ZnSe [No. 160], +0.5% equibiaxial strain in (0001); r2SCAN; calculated minimum direct band gap 1.882 eV [lab value: unstrained ZnSe (zincblende, F-43m): band gap 2.67 eV]